DFT results

With HSE06, we obtain for a S substitutional on Cl (S_Cl) in LuH2O2Cl in Pnma (1 out of 8) a substitutional energy of 2.89 eV.